Computed values

## monoclinic Fe2Co3 [C2/m, #12]
r²SCAN results
elastic constant (C46): 41.7 GPa

## monoclinic NaZn(CO3)(OH) [Pc, #7]
r²SCAN results
elastic constant (C46): 7.2 GPa